Calculated properties

## hydroxylated (101) face of α-cristobalite SiO$_2$ with 4.9 OH nm⁻² present as single silanols, band of the O-H stretch of OH bonded to two Hf (one mode per cell) at the reacting site after the step Hf-O-H* + Hf(NMe2)4 → Hf-O-Hf(NMe2)3* + HNMe2 (earlier: HfCl4 binds at O-H and loses Cl as HCl, then H2O replaces the grafted group's Cl with OH, releasing HCl (three times)), cell area 1.6 nm²
r2SCAN+rVV10 results
remark: not checked against measurements; the product may have lower forms
infrared band strength per cell for out-of-plane polarisation: 1.3 km/mol

## hydroxylated m-HfO$_2$(001) with 7.6 bridging OH per nm², reaction O-H* + O-BCl2* → (O)2BCl* + HCl (later ligand exchange; following O-H* + BCl3 → O-BCl2* + HCl; the grafted B is bonded to two O of the surface), 1.06 nm² supercell
RPBE//r2SCAN+rVV10 results
remark: not checked against measurements; the initial surface has a lower form
energy of the separated products relative to the initial state: 0.60 eV
energy of reaction to the separated products at the best site found: 0.29 eV